Simulation summary

Na2Ga2SSe3 [C2] was studied in r2SCAN+D3(BJ) (remark: doubtful: it includes the strain energy of another functional's geometry), where its energy of formation equals -1.06 eV per atom.

Within HSE06 hybrid DFT, indium(III) telluride (In2Te3) [I4_1md, no. 109] (remark: doubtful: it includes the strain energy of another functional's geometry) is found to have an energy of formation of -0.43 eV per atom. Experiment gives In2Te3 (F-43m) a formation enthalpy of -0.411 eV/atom (298 K, combustion calorimetry).